Computed values

Compound  Space group  Functional  E_form [eV per atom]
orthorhombic zirconium digermanide  Cmcm, #63  BEEF-vdW  -0.6